Calculated properties

crystal & system & functional & remark & ¹⁷O QCC (C_Q) [MHz] & quadrupolar asymmetry parameter ηQ \\
\hline
InGaZnO4 in a low-density amorphous state at 4.75 g/cm³ & O atom (bonded to 2 In and 1 Ga; 2.94 Å from the defect) at an O vacancy holding two H (charge +2; as one H on metal and a hydroxyl; the missing O was bonded to 1 In, 1 Ga and 1 Zn; nearest metals Ga at 1.8 Å, In at 2.1 Å, Zn at 2.6 Å, Ga at 3.1 Å and Zn at 3.8 Å) & DFT (r2SCAN) & such values missed their lab check; a learned potential made the glass & 5.31 & 0.76 \\